{"formula": "InSbF6", "sg": "C2/m", "case": "+1.5% uniaxial strain along [100]", "xc": "HSE06", "unit cell dimension a [Å]": 10.46, "b lattice parameter [Å]": 6.027, "lattice constant c [Å]": 6.010, "crystal density [g cm⁻³]": 3.785, "mean nearest-neighbour (NN) spacing [Å]": 2.099, "min. In–1NN distance [Å]": 2.087}
{"formula": "Ag2Al3Y2", "sg": "C2/m", "xc": "r²SCAN", "unit cell dimension a [Å]": 10.62, "b lattice parameter [Å]": 4.394, "lattice constant c [Å]": 6.796, "crystal density [g cm⁻³]": 5.492, "mean nearest-neighbour (NN) spacing [Å]": 2.781, "lattice parameter β (conventional cell) [°]": 115.2}